GdBi2O4Cl in P4/mmm, -3% biaxial strain in the (001) plane by DFT-PBEsol => strain perpendicular to the (001) plane 2.347 %
ScAg$_{5}$As in P4/mmm, +1% biaxial strain in the (001) plane by DFT-r2SCAN => strain perpendicular to the (001) plane -1.472 %
TiAu$_{4}$ in I4/m, -1% biaxial strain in the (001) plane by DFT-r2SCAN => strain perpendicular to the (001) plane 1.578 %
AgCuPS$_{4}$ in I$\bar{4}$, +0.75% biaxial strain in the (001) plane by DFT-r2SCAN => strain perpendicular to the (001) plane -1.144 %
FeIr$_{4}$In$_{3}$ in P4/mmm, +1.2% biaxial strain in the (001) plane by DFT-PBEsol => strain perpendicular to the (001) plane -1.714 %
SrMnSb$_{2}$ in P4/nmm, +1.5% biaxial strain in the (001) plane by DFT-r2SCAN => strain perpendicular to the (001) plane -1.094 %
BaCdPt in P4/nmm, +2.4% biaxial strain in the (001) plane by DFT-r2SCAN => strain perpendicular to the (001) plane -3.142 %
SrPtGe$_{3}$ in I4mm, -4.5% biaxial strain in the (001) plane by DFT-r2SCAN => strain perpendicular to the (001) plane 4.533 %
Co$_{2}$Pt$_{2}$PdNi in P4mm, +0.75% biaxial strain in the (001) plane by DFT-PBEsol => strain perpendicular to the (001) plane -0.865 %
ordered SrZn$_{2}$Ge$_{0.5}$Si$_{1.5}$ in P$\bar{4}$m2, +1% biaxial strain in the (001) plane by DFT-r2SCAN => strain perpendicular to the (001) plane -0.547 %
B11 TiAu in P4/nmm, +2% biaxial strain in the (001) plane by DFT-r2SCAN => strain perpendicular to the (001) plane -2.198 %
ZrWCoSi2 in I-4m2, +1.5% biaxial strain in the (001) plane by DFT-PBEsol => strain perpendicular to the (001) plane -1.593 %
YRuPO in P4/nmm, +1% biaxial strain in the (001) plane by DFT-r2SCAN => strain perpendicular to the (001) plane -1.130 %
CaAg2Ge2 in I4/mmm, +3% biaxial strain in the (001) plane by DFT-r2SCAN => strain perpendicular to the (001) plane -2.850 %
CuAlTe$_{2}$ in I$\bar{4}$2d, -1.5% biaxial strain in the (001) plane by DFT-HSE06 => strain perpendicular to the (001) plane 1.645 %
Ag$_{4}$Al$_{3}$ in I4mm, -1.2% biaxial strain in the (001) plane by DFT-r2SCAN => strain perpendicular to the (001) plane 1.370 %
NbCo$_{4}$Al$_{3}$ in I4/mmm, +1% biaxial strain in the (001) plane by DFT-r2SCAN => strain perpendicular to the (001) plane -0.789 %
Zr$_{5}$NiZn$_{4}$ in P4/mmm, -0.8% biaxial strain in the (001) plane by DFT-r2SCAN => strain perpendicular to the (001) plane 1.233 %
Ag3BiSe4 in I-42m, -1.2% biaxial strain in the (001) plane by DFT-r2SCAN => strain perpendicular to the (001) plane 1.970 %
Pb$_{4}$SnSe$_{3}$Te$_{2}$ in I4mm, -1% biaxial strain in the (001) plane by DFT-HSE06 => strain perpendicular to the (001) plane 0.384 %
MoPt$_{4}$ in I4/m, +1.2% biaxial strain in the (001) plane by DFT-r2SCAN => strain perpendicular to the (001) plane -1.328 %
K2NiF4-type Ca$_{2}$GeO$_{4}$, -1.5% biaxial strain in the (001) plane by DFT-HSE06 => strain perpendicular to the (001) plane 1.092 %
BaCo$_{6}$As$_{2}$ in P4/mmm, +2.4% biaxial strain in the (001) plane by DFT-PBEsol => strain perpendicular to the (001) plane -3.420 %
Pd$_{5}$SnTe$_{2}$ in I4/mmm, +2% biaxial strain in the (001) plane by r2SCAN+D3(BJ) => strain perpendicular to the (001) plane -2.123 %